Simulation summary

| formula | system | theory | remark | result |
|---|---|---|---|---|
| OH-terminated α-Al2O3(0001) with 15.3 bridging OH nm⁻² | band of the O-H stretch of OH bonded to two Al (one mode per cell) at the reacting site after the step O-H* + Hf(MeCp)2Me(OMe) → O-Hf(MeCp)2(OMe)* + CH4, in-plane cell area of 1.4 nm² | DFT-PBEsol | the product may have lower forms | mean length of the stretching bonds 0.974 Å |
| β-Si3N4(0001) with 6.0 NH2 and 6.0 NH per nm² | band of the antisymmetric Si-H stretch of SiH2 bonded to I and N (one mode per cell) at the reacting site after the step N-H* + SiH2I2 → N-SiH2I* + HI, 1.5 nm² cell | r²SCAN+rVV10 | the product may have lower forms | mean length of the stretching bonds 1.479 Å; Cartesian force constant between the bond's two atoms (along the bond) 17.0 eV/Å² |
| clean Si(111)-2×2 with adatoms | band of the antisymmetric Si-H stretch of SiH2 bonded to C and Si (one mode per cell) at the reacting site after the step SiH3CH3(g) → SiH2CH3* + H* (at an adatom and the nearest rest atom (bare Si and bare Si)), in-plane cell area of 1.5 nm² | DFT-PBEsol | the product may have lower forms | mean length of the stretching bonds 1.504 Å |
| amorphous SiO2 surface with 4.1 OH groups per nm² | band of the symmetric C-H stretch of CH3 bonded to C (mixed with the antisymmetric C-H stretch of CH3 bonded to N; one mode per cell) at the reacting site after the step O-H* + O-Hf(NEtMe)3* → (O)2Hf(NEtMe)2* + HNEtMe (earlier: Hf(NEtMe)4 binds at O-H and loses NEtMe as HNEtMe), in-plane cell area of 1.5 nm² | r²SCAN+rVV10 | one small patch, and a learned potential made the glass; the product may have lower forms | mean length of the stretching bonds 1.093 Å; Cartesian force constant between the bond's two atoms (along the bond) 29.8 eV/Å²; share of the named motion in the band 77 % |